## Rb2LaNb2O7 (Cmcm), DFT structure at the r2SCAN level, a axis longest and c shortest
HSE06 + Boltzmann transport with a constant mean free path results
remark: the same calculation in r2SCAN missed its lab check; the mean Hall coefficient's sign depends on the scattering that is assumed; may not be converged; so anisotropic that a polycrystal's value can lie far from the mean; numerically unsure, as it hardly conducts in one direction
ordinary weak-field Hall coefficient at 295 K (negative if electron-like) (field along a): -11.4 ×10⁻¹⁰ m³/C
ordinary weak-field Hall coefficient at 295 K (negative if electron-like) (field along b): -11.6 ×10⁻¹⁰ m³/C
ordinary weak-field Hall coefficient at 295 K (negative if electron-like) (field along c): -9.99 ×10⁻¹⁰ m³/C
ordinary weak-field Hall coefficient at 295 K (negative if electron-like) (averaged over directions): -11.0 ×10⁻¹⁰ m³/C